Simulation summary

Q: What does DFT-PBEsol give for In3Te2 in C2/m?
A: The computed band-gap energy is 0.00 eV.

Q: What does DFT-HSE06 give for KZrTe2(11-20) in R3m (6.1 Å slab)?
A: The computed band-gap energy is 0.00 eV.

Q: What does r2SCAN+SOC give for V2Ru2Ga(001) in Cmcm (8.3 Å slab)?
A: The computed band-gap energy is 0.00 eV.

Task: estimate the DFT-HSE06 result for SrPdIn(001) in Pnma (16.9 Å slab).
Answer: computed band-gap energy 0.00 eV

Q: What does DFT-HSE06 give for a (110)-oriented slab of HfPt2Au (about 12 Å thick, with silver in place of the outermost gold)?
A: The computed band-gap energy is 0.00 eV.

Task: estimate the DFT-HSE06 result for Ga4AlPSb4 in R3m.
Answer: computed band-gap energy 0.00 eV

Q: What does GW (G0W0 from r2SCAN) give for copper indium sulfide(11-20) in R3m (5.8 Å slab)?
A: The computed band-gap energy is 1.35 eV.
Experimentally, bulk CuInS2 (chalcopyrite, I-42d) has a band gap of 1.53 eV (300 K).

Q: What does DFT-HSE06 give for Cd4SnS5 in I4/mmm?
A: The computed band-gap energy is 0.00 eV.

Task: estimate the DFT-HSE06 result for In3SbS6(010) in P21/m (7.7 Å slab).
Answer: computed band-gap energy 2.83 eV

Q: What does HISS give for the (010) surface of MgY2F8 in C2/m (10.5 Å film)?
A: The computed band-gap energy is 9.27 eV.

Task: estimate the HISS result for PdCu4Ni2 in P-1.
Answer: computed band-gap energy 0.00 eV

Task: estimate the HISS result for Ca3Pd2Ag(110) in P4/mmm (7.5 Å slab).
Answer: computed band-gap energy 0.00 eV